DFT results

formula; symmetry; theory; result
Zn2Cu2MgSr; P-3m1; r²SCAN; "mean Bader charge on strontium atoms 1.38 e; mean Bader charge on magnesium atoms 1.56 e; mean Bader charge on copper atoms -0.87 e; mean Bader charge on zinc atoms -0.59 e"
Cr3Te4; C2/m; r²SCAN+rVV10; "mean Bader charge on chromium atoms 0.97 e; mean Bader charge on tellurium atoms -0.73 e"
CuAg2F6; P2_1/c; r²SCAN+U; "mean Bader charge on silver atoms 1.28 e; mean Bader charge on copper atoms 1.43 e; mean Bader charge on fluorine atoms -0.66 e"
Co5CrAs; P4/mmm; r²SCAN; "mean Bader charge on chromium atoms 0.77 e; mean Bader charge on cobalt atoms -0.06 e; mean Bader charge on arsenic atoms -0.45 e"
Ir2NaRb3O9; P6_3/mmc; r²SCAN; "mean Bader charge on rubidium atoms 0.88 e; mean Bader charge on sodium atoms 0.90 e; mean Bader charge on iridium atoms 2.36 e; mean Bader charge on oxygen atoms -0.92 e"
ScGe3; Pm-3m; r²SCAN; "mean Bader charge on scandium atoms 1.52 e; mean Bader charge on germanium atoms -0.51 e"
Nb4CsBr11; Pmma; r²SCAN+rVV10; "mean Bader charge on cesium atoms 0.86 e; mean Bader charge on niobium atoms 1.37 e; mean Bader charge on bromine atoms -0.58 e"
Sn3Sc7; Immm; r²SCAN; "mean Bader charge on scandium atoms 1.02 e; mean Bader charge on tin atoms -2.34 e"
Zr2VZnN; P4/mmm; r²SCAN; "mean Bader charge on zirconium atoms 1.37 e; mean Bader charge on vanadium atoms 0.62 e; mean Bader charge on zinc atoms -1.31 e; mean Bader charge on nitrogen atoms -2.05 e"
C11H12N2S; P-1; r²SCAN+rVV10; "mean Bader charge on carbon atoms 0.17 e; mean Bader charge on hydrogen atoms 0.04 e; mean Bader charge on nitrogen atoms -1.27 e; mean Bader charge on sulfur atoms 0.13 e"
AlTi2; Pnma; r²SCAN; "mean Bader charge on titanium atoms 0.59 e; mean Bader charge on aluminum atoms -1.17 e"
In2Cs4S5; P-1; r²SCAN+rVV10; "mean Bader charge on cesium atoms 0.80 e; mean Bader charge on indium atoms 1.28 e; mean Bader charge on sulfur atoms -1.15 e"
C5H11CuNO7S; P2_1; r²SCAN+rVV10; "mean Bader charge on nitrogen atoms -1.09 e; mean Bader charge on hydrogen atoms 0.43 e; mean Bader charge on copper atoms 1.24 e; mean Bader charge on carbon atoms 0.78 e; mean Bader charge on oxygen atoms -1.26 e; mean Bader charge on sulfur atoms 0.03 e"
Cr4Y2Ge3C3; C2/c; r²SCAN; "mean Bader charge on yttrium atoms 1.70 e; mean Bader charge on chromium atoms 1.05 e; mean Bader charge on germanium atoms -0.83 e; mean Bader charge on carbon atoms -1.70 e"
Au3Pd12Ta; P4/mmm; r²SCAN; "mean Bader charge on tantalum atoms 1.69 e; mean Bader charge on palladium atoms -0.10 e; mean Bader charge on gold atoms -0.18 e"
AuSr2P; P2_1/m; r²SCAN+rVV10; "mean Bader charge on strontium atoms 1.41 e; mean Bader charge on gold atoms -1.12 e; mean Bader charge on phosphorus atoms -1.70 e"